Calculated properties

formula & system & method & remark & segregation energy relative to a substitutional site in bulk CuAl$_{2}$ (negative = favorable segregation) [eV] \\
\hline
substitutional Sn on the Al sublattice at the (211) twin boundary in θ-CuAl$_{2}$ & one solute per 0.74 nm² of GB, occupying the Al site that is most compressed & r2SCAN meta-GGA & not checked against measurements & 0.15 \\